{"formula": "RaSiAs2", "sg": "I-42d", "xc": "r2SCAN+rVV10", "electron mass (in the ab plane) [m_e]": 0.37, "electron mass (along c) [m_e]": 0.70}
{"formula": "MgSbSe2Br", "sg": "C2/m", "xc": "r2SCAN+rVV10", "electron mass (along b) [m_e]": 0.16, "electron mass (at 8° from c) [m_e]": 0.70, "electron mass (at 8° from the normal to the bc plane) [m_e]": 2.2}